{"compound": "La2ScRh4Ge3", "space_group": "C222", "system": "As substituting for Ge (5-fold site), 1 in 9", "method": "optB88-vdW", "remark": "doubtful: it includes the strain energy of another functional's geometry", "ΔE_sub [eV]": -0.23}
{"compound": "MgCu₂SiSe₄", "space_group": "Pmn2₁", "system": "carbon-on-selenium substitution (C(Se)) (site 3 of 3), substitution level 1/16", "method": "r2SCAN+D4", "remark": "doubtful: it includes the strain energy of another functional's geometry", "ΔE_sub [eV]": 3.74}
{"compound": "InGa₅S₆", "space_group": "P3m1", "system": "lead-on-indium substitution (Pb(In)), substitution level 1/4", "method": "MS-B86bl", "remark": "doubtful: it includes the strain energy of another functional's geometry", "ΔE_sub [eV]": 1.83}
{"compound": "Mg₂OS", "space_group": "Pmmn", "system": "arsenic-on-sulfur substitution (As(S)), substitution level 1/8", "method": "PBEsol+D3(BJ)", "remark": "doubtful: it includes the strain energy of another functional's geometry", "ΔE_sub [eV]": 3.57}
{"compound": "Cd2HgZnTe4", "space_group": "P-42m", "system": "Mn substituting for Zn, 1 in 4", "method": "r2SCAN", "ΔE_sub [eV]": -0.12}
{"compound": "Ti5Pd", "space_group": "Cmmm", "system": "V substituting for Ti (site 2 of 3), 1 in 20", "method": "PBEsol", "ΔE_sub [eV]": 0.17}
{"compound": "HfSiC2", "space_group": "P-4m2", "system": "P substituting for Si, 1 in 8", "method": "HSE06", "ΔE_sub [eV]": 1.21}
{"compound": "platinous sulfide", "space_group": "P4₂/m", "system": "iodine-on-sulfur substitution (I(S)), substitution level 1/16", "method": "r2SCAN", "ΔE_sub [eV]": 2.45}
{"compound": "MgYAu₂Zn₂", "space_group": "P3̄m1", "system": "gallium-on-zinc substitution (Ga(Zn)), substitution level 1/12", "method": "r2SCAN", "ΔE_sub [eV]": -0.23}
{"compound": "D022 VPt₃", "system": "antimony-on-vanadium substitution (Sb(V)), substitution level 1/8", "method": "LDA", "remark": "doubtful: it includes the strain energy of another functional's geometry", "ΔE_sub [eV]": 1.72}
{"compound": "antifluorite Mg2Ge", "space_group": "Fm-3m", "system": "Sb substituting for Mg, 1 in 32", "method": "PBEsol", "ΔE_sub [eV]": 1.77}
{"compound": "Nb₃Al₂C", "space_group": "P4₁32", "system": "gallium-on-aluminum substitution (Ga(Al)), substitution level 1/8", "method": "rev-vdW-DF2", "ΔE_sub [eV]": 0.07}
{"compound": "Cd₂Hg₂SeTe₃", "space_group": "P4̄m2", "system": "zinc-on-mercury substitution (Zn(Hg)), substitution level 1/8", "method": "r2SCAN", "ΔE_sub [eV]": -0.71}
{"compound": "TiNb₂Si₆", "space_group": "C222", "system": "aluminum-on-silicon substitution (Al(Si)) (next to 4 Nb, 9 Si and 1 Ti), substitution level 1/24", "method": "MACE-MPA-0 (machine-learned potential)", "ΔE_sub [eV]": 0.37}
{"compound": "anti-Th3P4-type Yb₄As₃", "system": "strontium-on-ytterbium substitution (Sr(Yb)), substitution level 1/16", "method": "MS2", "remark": "doubtful: it includes the strain energy of another functional's geometry", "ΔE_sub [eV]": 0.46}
{"compound": "InGeO3", "space_group": "P-31m", "system": "As substituting for Ge, 1 in 6", "method": "PBEsol", "ΔE_sub [eV]": 1.95}
{"compound": "PdAu₄Ag₄", "space_group": "I4/mmm", "system": "lithium-on-silver substitution (Li(Ag)), substitution level 1/12", "method": "LDA", "remark": "doubtful: it includes the strain energy of another functional's geometry", "ΔE_sub [eV]": -1.01}
{"compound": "ruthenium monoboride", "space_group": "P6̄m2", "system": "lead-on-ruthenium substitution (Pb(Ru)), substitution level 1/18", "method": "MACE-MPA-0 (machine-learned potential)", "ΔE_sub [eV]": 4.66}
{"compound": "Cd₇S₆Se", "space_group": "R3m", "system": "arsenic-on-sulfur substitution (As(S)) (site 2 of 6), substitution level 1/18", "method": "GAM", "remark": "doubtful: it includes the strain energy of another functional's geometry", "ΔE_sub [eV]": 2.42}
{"compound": "Sr₂Zn₄InAl₃", "space_group": "C222", "system": "lithium-on-zinc substitution (Li(Zn)) (site 2 of 3), substitution level 1/12", "method": "PET-OMat-S (machine-learned potential)", "ΔE_sub [eV]": 0.34}
{"compound": "BaPt₂In", "space_group": "P6₃/mmc", "system": "rubidium-on-barium substitution (Rb(Ba)), substitution level 1/8", "method": "r2SCAN", "ΔE_sub [eV]": 1.91}
{"compound": "TaC", "space_group": "I4/mmm", "system": "P substituting for C, under -1.6% of biaxial strain in the (001) plane, 1 in 16", "method": "PET-OMAD-S (machine-learned potential)", "ΔE_sub [eV]": 2.16}
{"compound": "tritin tetraoxide", "space_group": "P2₁/c", "system": "lutetium-on-tin substitution (Lu(Sn)) (3-fold site), substitution level 1/12", "method": "r2SCAN+D3(BJ)", "ΔE_sub [eV]": -2.51}
{"compound": "CaCo₂BP", "space_group": "I4mm", "system": "manganese-on-cobalt substitution (Mn(Co)), substitution level 1/10", "method": "HSE06", "ΔE_sub [eV]": 1.68}